DFT results

Q: What does r²SCAN give for dissolved In in IrSi in Pnma (rich limits set by the pure elements or spontaneous vacancies, ignoring other compounds) (remark: this method missed its lab check; this route is in doubt)?
A: The activation energy for Si-vacancy-mediated diffusion at equilibrium under Ir-rich conditions, referenced to the most stable site is 3.10 eV and the equilibrium activation energy for diffusion by the Si vacancy mechanism, relative to its most stable site (Si-rich limit) is 6.11 eV.

Task: estimate the r²SCAN result for silver impurity atoms dissolved in RhSi in Pnma (chemical potentials bounded by the elemental phases or spontaneous vacancy formation, competing compounds not considered) (remark: this method missed its lab check).
Answer: activation energy for Si-vacancy-mediated diffusion at equilibrium under Rh-rich conditions, referenced to the most stable site 1.74 eV and equilibrium activation energy for diffusion by the Si vacancy mechanism, relative to its most stable site (Si-rich limit) 6.25 eV

Task: estimate the optB86b-vdW on r2SCAN geometries result for calcium impurity atoms dissolved in TiSi in Pnma (chemical potentials bounded by the elemental phases or spontaneous vacancy formation, competing compounds not considered) (remark: the same calculation in r2SCAN missed its lab check; this route is in doubt).
Answer: activation energy for Si-vacancy-mediated diffusion at equilibrium under Ti-rich conditions, referenced to the most stable site 3.43 eV and equilibrium activation energy for diffusion by the Si vacancy mechanism, relative to its most stable site (Si-rich limit) 8.07 eV